Computed values

At the DFT-PBE level, orthorhombic ordered Ga₀.₅Al₀.₅P (space group Pmc2₁) (+3.38% shear strain between [010] and [001]) (remark: doubtful) shows an effective mass of electrons of 0.32 m₀.
According to DFT-PBEsol, a sheet of TiPtSe4 (on the lattice of SnPtSe4) has an ionisation energy of 5.65 eV.
According to PET-OMAD-S (machine-learned potential), orthorhombic ordered Mg₀.₂₅Zn₀.₇₅O (space group Amm2) (+1% uniaxial strain along [100]) has an average volume per atom of 12.4 Å³ per atom.
In experiments on GeO2 (P42/mnm), the band gap is 4.68 eV (rutile). At the r2SCAN0 level, rutile GeO₂ (space group P4₂/mnm) shows a computed Eg (direct) of 4.741 eV.
According to DFT-PBE, TaNb3N4 (space group Pm) (-1% uniaxial strain along [010]) (remark: doubtful: the cell may not be fully relaxed) has a shortest Ta–neighbor distance in the first coordination shell of 2.096 Å and a distance from Ta to its farthest first-shell neighbor of 2.124 Å.
At the DFT-PBEsol level, tetragonal SrAl₂SnO₆ (space group I-42m) shows an average volume per atom of 10.3 Å³ per atom.
At the rev-vdW-DF2 level, orthorhombic ordered Sn₀.₅Ge₀.₅O (space group Aem2) shows an effective mass of electrons of 0.43 m₀.
According to DFT-r2SCAN, cubic Cs₂AgSbBr₆ (space group Fm-3m) (on the lattice of Cs2AgSbI6) has a ⟨dNN⟩ of 3.186 Å and an average nearest-neighbor distance at the 2-coordinate Br site of 3.008 Å.